First-principles data

D023 MnPd3 (I4/mmm, No. 139) by r²SCAN -> magnetic moment 1.3 μB/atom
AgCrLiO4 (I-4, No. 82), in the unit cell of LiAgMoO4 by PBEsol -> shear modulus (Hill average) 13.76 GPa, Young's modulus (Hill average) 35.78 GPa, elastic constant C11 41.98 GPa, elastic constant C12 16.73 GPa, elastic constant C13 26.08 GPa
Ga3HfPt4Sr2 (P-4m2, No. 115) by SevenNet-l3i5 (machine-learned potential) -> lowest optical phonon at the zone centre (negative if imaginary) 39.47 cm⁻¹
LaMnP2V (I-4m2, No. 119) by r²SCAN (remark: doubtful; without LO-TO splitting) -> highest zone-center phonon 348 cm-1
Au3CuO8Rb4 (Cm, No. 8), under 1.5 GPa pressure by PBEsol+DMFT -> largest lasting moment of a d shell in the paramagnet 0.000 μB, largest instantaneous moment of a d shell 0.827 μB
Ba4CdLi3Pd4Zn4 (R3m, No. 160) by r²SCAN -> volume 25 Å³/atom
Na2TlFeO4 (P2/m) by CAM-B3LYP -> calculated band gap 5.5 eV
Cs3F6Y (Fm-3m, No. 225) by r²SCAN (remark: doubtful) -> hole mass (harmonic mean over directions) 1.421 m_e
Bi2Mn6P (P-62m, No. 189) by PBEsol (remark: doubtful: it relaxed to a cell whose proportions differ from the given one's by over 8%) -> density of states within about 0.2 eV of the Fermi level 0.647 states/eV per atom, spin polarisation near the Fermi level -39.20 %, largest spin moment on one atom 2.952 μB
BiLaO4 (C2/c, No. 15), uniaxially strained by +1% along [010] by HSE06 -> volume 15 Å³/atom
SSeSn6Te4 (P-3m1, No. 164) by MACE-MPA-0 (machine-learned potential) -> formation energy -0.3 eV/atom
Al2Ca (R-3m, No. 166) by SCAN -> density of states within about 0.2 eV of the Fermi level 0.400 states/eV per atom, mean Fermi velocity 7.558 10⁵ m/s